NaCl-type lithium iodide, at 1 GPa by HSE06 -> computed band-gap energy 5.25 eV [experiment: LiI (NaCl structure, Fm-3m) at ambient pressure: band gap 6.1 eV]
La2TaNbO8 (P2) by PBEsol -> computed band-gap energy 3.48 eV
SnMgO$_{2}$ (P4mm) by vdW-DF2 -> computed band-gap energy 1.71 eV
cadmium dichloride (CdCl$_{2}$) (P4$_{2}$/mnm) by HSE06@PBE -> computed band-gap energy 3.76 eV [experiment: CdCl2 (phase not stated): band gap 6.7 eV (35 K, approximate, onset of interband transition above exciton peak, reflectance)]